LaYSiO4(CN2) [P2_1/c] by r2SCAN => net magnetization 0.00 μB/atom
Cu2ZnGeTe2S2 [C2] by HSE06 => computed bandgap 1.07 eV
ScGa(BO3)2 [R-3] by r2SCAN+rVV10 => formation energy -2.86 eV per atom
MgCoSi2 [Cmcm] by r2SCAN => net magnetization 0.00 μB/atom
Ni2InSbO6 [R3] by r2SCAN+rVV10 => mass density 6.83 g cm⁻³, decomposition energy ΔEd (compound minus competing phases) 6 meV/atom, cohesive energy per atom 4.79 eV per atom
CaGe4O9 [P321], neutral vacancy on the oxygen sublattice (V_O) by r2SCAN => vacancy-induced Δμ_tot 0.00 Bohr magnetons
Ac3InS6 [Cmc2_1] by TASK => computed difference between the minimum direct gap and the fundamental gap with the TASK functional 0.19 eV
SrAl2O4 [P21/c], (100) surface by r2SCAN => γ_surf 1.28 J/m2
orthorhombic perovskite calcium iridate by r2SCAN => modulus of rigidity 72 GPa, elastic modulus 191 GPa
BeIn2Se4 [I-42m] by r2SCAN => mean atomic volume 26.1 A^3/atom
Sr2Bi2Se5 [Pnma] by HSE06 => computed direct band gap 1.44 eV
Hf3SnO8 [P-1] by r2SCAN+rVV10 => mean atomic volume 11.5 A^3/atom